crystal & space group & case & method & calculated Eg [eV] \\
\hline
FeInZr2 & P4/mmm, tetragonal & - & PBEsol & 0.0 \\
C4H4I2ZnN2 & C2/c, monoclinic & - & DD-r2SCANH+SOC & 3.4 \\
KS2Sc & P63/mmc, hexagonal & - & HSE06 & 2.9 \\
Ti2Fe2Ir2SnAl & P-4m2 & -3% uniaxial strain along [110] & SCAN+rVV10 & 0.0 \\